At the r2SCAN+rVV10 level, polar orthorhombic Hf₀.₅Zr₀.₅O₂ (space group Pca2_1) with 3.12% of the cations replaced by Mg and 3.12% by W (zero stress, single Hf₁₅Zr₁₅MgWO₆₄ SQS, homogeneous polarization switching via the tetragonal phase) (remark: this method missed its lab check; the tetragonal structure is no minimum here, so the path may pass by others; real films switch at far lower fields) shows an intrinsic coercive field from the path's steepest slope (forward) of 13.0 MV/cm and an intrinsic coercive field from the path's steepest slope (backward) of 12.8 MV/cm. According to HSE06 on r2SCAN geometries, an O atom (bonded to 2 In and 2 Zn at 1.93 to 2.26 Å) in amorphous 5:1:3 indium-gallium-zinc oxide (quenched sample no. 5, free of defects) (remark: such values missed their lab check; a learned potential made the glass) has a quadrupole coupling C_Q of ¹⁷O of 2.76 MHz. According to r2SCAN+rVV10, a single Co adatom at a close-packed step of Mo(110) (remark: functionals disagree on its spin; the slab's magnetism may be an artefact) has a distance to the nearest Mo atom (at the step's foot) of 2.41 Å, a Bader charge (at the step's foot) of -0.25 e and a magnitude of its Hirshfeld spin moment (at the step's foot) of 1.99 μB. According to r2SCAN, Cd substituting for C in tungsten carbide (WC) in P-6m2, #187 (remark: not checked against measurements) has a solution energy (against bulk Cd and diamond) of 11.38 eV. According to rev-vdW-DF2, CH₃OH* → CH₃O* + H* on Ru(0001) precovered with 1.3 cod nm⁻² (1.59 nm² cell, cod: 1,5-cyclooctadiene) (remark: this method missed its lab check on clean surfaces' barriers) has an activation barrier from the adsorbed reactant of 0.55 eV and a reverse activation barrier from the separately adsorbed products of 1.26 eV. At the r2SCAN+rVV10 level, the band of the wag of CH2 bonded to C and Mo (mixed with the rock of CH3 bonded to C; one mode per cell) at the reacting site after the step O-MoCl4* + AlEt3 → O-MoEtCl3* + AlEt2Cl (earlier: MoCl5 binds at O-H and loses Cl as HCl) on α-cristobalite SiO2(101) with 4.9 single silanols per nm² (1.6 nm² cell) (remark: such values missed their lab check in r2SCAN+rVV10; the product may have lower forms) shows a harmonic wavenumber of 1167 cm-1 and a harmonic wavenumber with D in place of H of 963 cm-1. According to r2SCAN, a free-standing 1.01 nm diameter [100] nanowire of TiAl in P4/mmm (indices of the four-atom cell, 20 atoms per repeat, as Al10Ti10, 300 K, current along the wire, by projection on atomic spheres) (remark: magnetic here, unlike the bulk, perhaps spuriously) has a share of the ballistic conductance (on the undercoordinated atoms) of 84.0 %. According to RPBE on r2SCAN+rVV10 geometries, a ferroelectric o-phase (Pca21) Hf₀.₅Zr₀.₅O₂ (001) layer between two grounded W (110) contacts (8 cation planes thick, ordered alloy, bcc W strained to fit the film, abrupt single-domain model, polarization counted from cubic fluorite, with Al in place of all the outermost cations and 1/2 O removed for each outermost cation at its top interface, at the top electrode) (remark: the same calculation in r2SCAN+rVV10 missed its lab check; includes any change in the interface's bonding) has a change in the electron barrier on polarization switching (pointing away from the electrode minus toward it) of 0.74 eV. At the RPBE level, CuI in F-43m (in shear on (111) along [-1-12], other stresses relaxed) shows a true shear stress (at 1.4% shear strain) of 0.15 GPa, a true shear stress (at 3.5% shear strain) of 0.37 GPa, a true shear stress (at 7% shear strain) of 0.77 GPa, a true shear stress (at 10.5% shear strain) of 1.20 GPa, a true shear stress (at 14% shear strain) of 1.63 GPa and a true shear stress (at 17.5% shear strain) of 2.07 GPa. At the HSE06 on r2SCAN geometries level, Pb-substituted 3C-SiC (F-43m) at a doping level of 3.0×10²¹ atoms/cm³ (6.25% of C lattice positions) (non-SOC calculation, ordered array of neutral impurities, host at its undoped r2SCAN lattice constants) (remark: not checked against measurements; the doped cell is a semimetal; the valence band edge is ill-defined) shows a theoretical mean energy of the Pb p level in the gap (above the valence band edge) of 0.91 eV, a theoretical bottom of the Pb p level in the gap (above the valence band edge) of 0.86 eV, a theoretical top of the Pb p level in the gap (above the valence band edge) of 0.96 eV, a filling of the Pb p level in the gap of 100 % and a share on Pb of the Pb p level in the gap of 33 %. According to RPBE//rev-vdW-DF2, the elementary reaction cyclo[CH₂CH₂CH₂CH₂CH₂]_ads → cyclo[CH₂CH₂CH₂CH₂CH]_ads + H_ads over Si/Ti-terminated C54-type TiSi₂(131) (axis setting a < b < c) (remark: not checked against measurements) has a reaction energy (each species adsorbed separately) of 0.54 eV. According to rev-vdW-DF2//r2SCAN+rVV10, the reaction BH3 → BH2* + H* (dissociative adsorption) on Rh(111) clean surface (A = 0.99 nm² per surface cell) (remark: not checked against measurements; its electronic state is in doubt; other bonds change too; r2SCAN+rVV10's magnetism here may be an artefact) has a reaction energy (from the separated reactants to the product) of -2.76 eV.